DFT results

DFT (LDA) gives P42/nmc tetragonal Hf<sub>0.5</sub>Zr<sub>0.5</sub>O<sub>2</sub>, Sr on 3.12% of cation sites, compensating O vacancies on 1.56% of O sites (on a (111) polar-phase template at +1% epitaxial strain, in its own energetically favored orientation, one Zr<sub>16</sub>Hf<sub>15</sub>SrO<sub>63</sub> quasirandom configuration) (remark: not checked against measurements; the tetragonal cell is distorted, and is tetragonal only on average) a tr(ε<sub>∞</sub>)/3 of 5.32.

r2SCAN+rVV10 gives P42/nmc tetragonal ZrO<sub>2</sub>, La on 6.25% of cation sites, compensating O vacancies on 1.56% of O sites (on a (111) polar-phase template at +1% epitaxial strain, in its own energetically favored orientation, one Zr<sub>30</sub>La<sub>2</sub>O<sub>63</sub> quasirandom configuration) (remark: not checked against measurements) a tr(ε<sub>∞</sub>)/3 of 5.03.

DFT (LDA) gives tetragonal (P42/nmc) ZrO2 with uncompensated vacancies on 3.12% of the O sites (clamped to the polar phase's (111) plane at -2% biaxial strain, in its own lowest orientation, Zr32O62 cell) (remark: not checked against measurements) a tr(ε<sub>∞</sub>)/3 of 6.28.

DFT-HSE06 predicts that P42/nmc tetragonal Hf<sub>0.5</sub>Zr<sub>0.5</sub>O<sub>2</sub>, Bi on 12.5% of cation sites, compensating O vacancies on 3.12% of O sites (zero stress, one Hf<sub>14</sub>Zr<sub>14</sub>Bi<sub>4</sub>O<sub>62</sub> special quasirandom structure (SQS)) (remark: not checked against measurements; the tetragonal cell is distorted, and is tetragonal only on average) has a tr(ε<sub>∞</sub>)/3 of 4.76.

DFT-PBEsol gives P42/nmc tetragonal ZrO<sub>2</sub>, Cr on 12.5% of cation sites, compensating O vacancies on 3.12% of O sites (zero stress, one Zr<sub>28</sub>Cr<sub>4</sub>O<sub>62</sub> special quasirandom structure (SQS)) (remark: not checked against measurements; the tetragonal cell is distorted, and is tetragonal only on average) a tr(ε<sub>∞</sub>)/3 of 5.83.

DFT-PBEsol predicts that P42/nmc tetragonal HfO<sub>2</sub>, Y on 12.5% of cation sites, compensating O vacancies on 3.12% of O sites (on a (001) polar-phase template at 0% epitaxial strain, in its own energetically favored orientation, one Hf<sub>28</sub>Y<sub>4</sub>O<sub>62</sub> quasirandom configuration) (remark: not checked against measurements; the tetragonal cell is distorted, and is tetragonal only on average) has a tr(ε<sub>∞</sub>)/3 of 4.96.

r2SCAN+rVV10 gives ZrO<sub>2</sub>:(Sc,Mo) in the polar Pca2₁ phase, on 6.25% and 3.12% of cation sites respectively (zero stress, one Zr<sub>29</sub>Sc<sub>2</sub>MoO<sub>64</sub> special quasirandom structure (SQS)) (remark: not checked against measurements) a tr(ε<sub>∞</sub>)/3 of 5.16.

DFT (LDA) gives vacancy-compensated La-doped Pca2₁ Hf<sub>0.75</sub>Zr<sub>0.25</sub>O<sub>2</sub>, La on 12.5% of cation sites and vacancies on 3.12% of O sites (zero stress, one Hf<sub>21</sub>Zr<sub>7</sub>La<sub>4</sub>O<sub>62</sub> special quasirandom structure (SQS)) (remark: not checked against measurements) a tr(ε<sub>∞</sub>)/3 of 5.16.

DFT-r2SCAN predicts that t-phase HfO<sub>2</sub> (space group P42/nmc) with 6.25 cation% Sc and 6.25 cation% Nb (zero stress, one Hf<sub>28</sub>Sc<sub>2</sub>Nb<sub>2</sub>O<sub>64</sub> special quasirandom structure (SQS)) (remark: not checked against measurements; the tetragonal cell is distorted, and is tetragonal only on average; the cell is held, and may deform if free) has a tr(ε<sub>∞</sub>)/3 of 4.79.

DFT-r2SCAN predicts that P42/nmc tetragonal Hf<sub>0.5</sub>Zr<sub>0.5</sub>O<sub>2</sub>, Ga on 12.5% of cation sites, compensating O vacancies on 3.12% of O sites (zero stress, one Hf<sub>14</sub>Zr<sub>14</sub>Ga<sub>4</sub>O<sub>62</sub> special quasirandom structure (SQS)) (remark: not checked against measurements; the tetragonal cell is distorted, and is tetragonal only on average) has a tr(ε<sub>∞</sub>)/3 of 4.76.

DFT-r2SCAN predicts that terbium-doped HfO<sub>2</sub>, monoclinic P21/c polymorph, 12.5% cation-site substitution, 3.12% of O sites vacant as compensation (zero stress, one Hf<sub>28</sub>Tb<sub>4</sub>O<sub>62</sub> special quasirandom structure (SQS)) (remark: not checked against measurements) has a tr(ε<sub>∞</sub>)/3 of 4.45.

DFT (LDA) predicts that tetragonal (P42/nmc) HfO2 with uncompensated vacancies on 6.25% of the O sites (stress-free, Hf32O60 cell) (remark: not checked against measurements; the tetragonal cell is distorted, and is tetragonal only on average; the gap is narrow, which makes responses unsure) has a tr(ε<sub>∞</sub>)/3 of 7.05.

DFT (LDA) predicts that vacancy-compensated Zn-doped Pca2₁ Hf<sub>0.5</sub>Zr<sub>0.5</sub>O<sub>2</sub>, Zn on 3.12% of cation sites and vacancies on 1.56% of O sites (zero stress, one Zr<sub>16</sub>Hf<sub>15</sub>ZnO<sub>63</sub> special quasirandom structure (SQS)) (remark: not checked against measurements) has a tr(ε<sub>∞</sub>)/3 of 5.29.

DFT (LDA) predicts that (La, Ta) co-doped monoclinic ZrO<sub>2</sub> (P21/c) with 6.25% La and 6.25% Ta on the cation sites (zero stress, one Zr<sub>28</sub>La<sub>2</sub>Ta<sub>2</sub>O<sub>64</sub> special quasirandom structure (SQS)) (remark: not checked against measurements) has a tr(ε<sub>∞</sub>)/3 of 5.34.

DFT-r2SCAN predicts that nickel-doped ZrO<sub>2</sub>, monoclinic P21/c polymorph, 9.38% cation-site substitution, 4.69% of O sites vacant as compensation (zero stress, one Zr<sub>29</sub>Ni<sub>3</sub>O<sub>61</sub> special quasirandom structure (SQS)) (remark: not checked against measurements) has a tr(ε<sub>∞</sub>)/3 of 4.79.

DFT-PBEsol gives (Lu, Nb) co-doped monoclinic Hf<sub>0.5</sub>Zr<sub>0.5</sub>O<sub>2</sub> (P21/c) with 12.5% Lu and 12.5% Nb on the cation sites (zero stress, one Hf<sub>12</sub>Zr<sub>12</sub>Lu<sub>4</sub>Nb<sub>4</sub>O<sub>64</sub> special quasirandom structure (SQS)) (remark: not checked against measurements) a tr(ε<sub>∞</sub>)/3 of 5.30.

DFT-r2SCAN predicts that tetragonal (P42/nmc) HfO2 with Ba on 3.12% of the cation sites and compensating vacancies on 1.56% of the O sites (clamped to the polar phase's (001) plane at -1% biaxial strain, in its own lowest orientation, one quasi-random Hf31BaO63 cell) (remark: not checked against measurements; the tetragonal cell is distorted, and is tetragonal only on average) has a tr(ε<sub>∞</sub>)/3 of 4.71.

r2SCAN+rVV10 predicts that tetragonal (P42/nmc) Hf0.5Zr0.5O2 with Ba on 3.12% of the cation sites and compensating vacancies on 1.56% of the O sites (clamped to the polar phase's (111) plane at -3% biaxial strain, in its own lowest orientation, one quasi-random Zr16Hf15BaO63 cell) (remark: not checked against measurements; the tetragonal cell is distorted, and is tetragonal only on average) has a tr(ε<sub>∞</sub>)/3 of 4.74.

r2SCAN+rVV10 predicts that monoclinic ZrO<sub>2</sub> (P21/c) alloyed with Ti at 37.5% of the metal sites (zero stress, one Zr<sub>20</sub>Ti<sub>12</sub>O<sub>64</sub> special quasirandom structure (SQS)) (remark: not checked against measurements) has a tr(ε<sub>∞</sub>)/3 of 5.49.

DFT (LDA) gives vacancy-compensated Ba-doped Pca2₁ Hf<sub>0.5</sub>Zr<sub>0.5</sub>O<sub>2</sub>, Ba on 9.38% of cation sites and vacancies on 4.69% of O sites (zero stress, one Zr<sub>15</sub>Hf<sub>14</sub>Ba<sub>3</sub>O<sub>61</sub> special quasirandom structure (SQS)) (remark: not checked against measurements; a more distorted form of the stress-free polar phase is lower) a tr(ε<sub>∞</sub>)/3 of 5.22.

DFT-PBEsol predicts that (Sc, W) co-doped monoclinic Hf<sub>0.5</sub>Zr<sub>0.5</sub>O<sub>2</sub> (P21/c) with 6.25% Sc and 3.12% W on the cation sites (zero stress, one Zr<sub>15</sub>Hf<sub>14</sub>Sc<sub>2</sub>WO<sub>64</sub> special quasirandom structure (SQS)) (remark: not checked against measurements) has a tr(ε<sub>∞</sub>)/3 of 5.21.

DFT (LDA) predicts that tetragonal (P42/nmc) ZrO2 with Sr on 3.12% of the cation sites and compensating vacancies on 1.56% of the O sites (clamped to the polar phase's (001) plane at -2% biaxial strain, in its own lowest orientation, one quasi-random Zr31SrO63 cell) (remark: not checked against measurements) has a tr(ε<sub>∞</sub>)/3 of 5.52.

DFT-r2SCAN gives polar orthorhombic (Pca21) ZrO<sub>2</sub> with Nb on 6.25% of the cation sites and N on 3.12% of the anion sites (zero stress, one Zr<sub>30</sub>Nb<sub>2</sub>O<sub>62</sub>N<sub>2</sub> special quasirandom structure (SQS)) (remark: not checked against measurements) a tr(ε<sub>∞</sub>)/3 of 5.24.

DFT-PBEsol gives tetragonal (P42/nmc) Hf0.5Zr0.5O2 with Zn on 3.12% of the cation sites and compensating vacancies on 1.56% of the O sites (clamped to the polar phase's (111) plane at -2% biaxial strain, in its own lowest orientation, one quasi-random Zr16Hf15ZnO63 cell) (remark: not checked against measurements; the tetragonal cell is distorted, and is tetragonal only on average) a tr(ε<sub>∞</sub>)/3 of 5.22.